Computed values

| Compound | System | Method | Remark | Result |
|---|---|---|---|---|
| a free-standing (100) film of 6 cation layers cut from monoclinic (P21/c) Hf0.5Zr0.5O2 | Hf and Zr in alternate planes, with 2 × (O replaced by 2 F) on each face per 27 Å² cell | PBEsol on r²SCAN+rVV10 geometries | not checked against measurements | surface energy (mean of both faces, relative to the crystal and free HF and H2O at 0 K) -0.76 J/m2; energy relative to the bulk monoclinic (P21/c) phase and free HF and H2O at 0 K -216.7 meV per cation; energy change from the bare film (per O replaced by 2 F, taking up HF and giving off H2O, negative if favorable) -2.103 eV; magnitude of the difference between its faces' vacuum levels 0.00 eV |
| interstitial H in amorphous In-Ga-Zn oxide (In:Ga:Zn = 5:1:3) | 168-atom sample no. 5 | HISS + transition-state theory with r²SCAN prefactors | a learned potential made the glass; the activation energy is too high, to judge by measurements | log10 of the defect's diffusivity in cm²/s (charge +1, at 100 °C) -22.9; log10 of the defect's diffusivity in cm²/s (charge +1, at 200 °C) -18.1; log10 of the defect's diffusivity in cm²/s (charge +1, at 300 °C) -14.9; log10 of the defect's diffusivity in cm²/s (charge +1, at 400 °C) -12.7 |
| zinc-doped Hf₀.₅Zr₀.₅O₂, antipolar orthorhombic phase (Pbca), 6.25% of cation sites doped, 3.12% of oxygen sites vacant as compensation | zero stress, one Hf₁₅Zr₁₅Zn₂O₆₂ special quasirandom structure (SQS) | HSE06 on r²SCAN+rVV10 geometries | not checked against measurements | highest filled level relative to the polar Pca21 phase's (aligned at the anions) -0.14 eV; lowest empty level relative to the polar Pca21 phase's (aligned at the anions) -0.07 eV |
| SiHCl₃ adsorbed on the Si-terminated C54-TiSi₂(111) surface precovered with 8.8 Si atoms/nm² | slab cell with a surface area of 1.36 nm² | optB88-vdW//rev-vdW-DF2 | the same calculation in rev-vdW-DF2 missed its lab check on clean surfaces | adsorption energy (negative if bound) -0.48 eV |
| the aqueous cleavage of the Ge-O bond of Ge(OH)F2-OGe(OH)3 (a cluster model of GeO2) by HF | 3 further explicit waters, etchant at 1 mol/L, associative path | ωB97M-V/C-PCM//B3LYP-D4 | this method missed its lab check | Gibbs energy of the fifth transition state relative to the separated reactants (Ge-O breaks, 25 °C) 20.2 kJ/mol; Gibbs energy of the product complex relative to the separated reactants (25 °C) 4.2 kJ/mol |
| Sc-substituted wurtzite GaN (41.7% cation-site substitution) | (0001) film, -3% epitaxial strain, one Ga₂₈Sc₂₀N₄₈ SQS supercell | r²SCAN+rVV10 | - | mean Born effective charge of Ga (perpendicular to c) 2.69 e; mean Born effective charge of Ga (along c) 2.82 e; mean Born effective charge of Sc (perpendicular to c) 3.09 e; mean Born effective charge of Sc (along c) 3.17 e; mean Born effective charge of N (perpendicular to c) -2.86 e; mean Born effective charge of N (along c) -2.96 e |
| Sc,Cl-codoped polar orthorhombic ZrO₂ (Pca2₁) with Sc on 3.12% of cation sites and Cl on 1.56% of anion sites | fully relaxed, one Zr₃₁ScO₆₃Cl special quasirandom structure (SQS), single-domain, x_1 along the long axis and x_3 along P, with P referenced to fluorite | r²SCAN+rVV10 | not checked against measurements | piezoelectric constant d33 -2.9 pm/V; piezoelectric constant d31 -2.8 pm/V; piezoelectric constant d32 -3.3 pm/V; piezoelectric constant d15 -3.4 pm/V; piezoelectric constant d24 8.3 pm/V; piezoelectric constant d33,f of a clamped film (along c) -4.83 pm/V |
| ionizing collision of an electron with a free C₂H molecule producing CH + C⁺ + 2e | parent molecule: ethynyl radical | CCSD(T)//ωB97X-D3(BJ) | not checked against measurements | thermochemical threshold energy at 0 K 18.71 eV |
| monoclinic (P21/c) HfO2 with Pb on 9.38% of the cation sites and compensating vacancies on 4.69% of the O sites | stress-free, one quasi-random Hf29Pb3O61 cell | LDA | - | mean static permittivity (at fixed strain) 19.6; lowest principal static permittivity (at fixed strain) 16.7; middle principal static permittivity (at fixed strain) 20.7; highest principal static permittivity (at fixed strain) 21.4 |
| elementary step Al(C₂H₅)₃I* + * → Al(C₂H₅)₂I* + C₂H₅* on Al-terminated Al₃Ta(110) | - | r²SCAN+rVV10//rev-vdW-DF2 | the same calculation in rev-vdW-DF2 missed its lab check; the saddle is mainly another motion than the bond's breaking | activation barrier from the adsorbed reactant 0.46 eV |
| breaking of the Ga-Sb bond in a cluster model of GaSb, GaCl₂(H₂O)-SbH₂, on reaction with HF in the aqueous phase | 1 M etchant, 3 more waters treated explicitly, bond from the metal to the incoming group forms first | ωB97M-V/SMD//B3LYP-D4 | this method missed its lab check; the metal has fewer neighbors than in many solids, so may react far more easily than its film; the metal may hold too few waters; ωB97M-V's barriers on metals are below measured ones | Gibbs energy barrier at 25 °C (largest rise from the reactants or any minimum reached first) 78.3 kJ/mol; log10 of the Eyring rate per bond in s⁻¹ (25 °C, 1 mol/L of etchant) -0.9 |
| isolated He⁰–Ne⁰ atom pair | lowest state found, E(AB) − E(A) − E(B) | scalar-relativistic CCSD(T) | the same calculation in r2SCAN missed its lab check on noble gases' repulsion below 80 eV | interaction energy (0.05 Å apart) 4238.2 eV; interaction energy (0.07 Å apart) 2733.2 eV; interaction energy (0.1 Å apart) 1661.6 eV; interaction energy (0.125 Å apart) 1185.8 eV; interaction energy (0.15 Å apart) 880.4 eV; interaction energy (0.2 Å apart) 521.3 eV |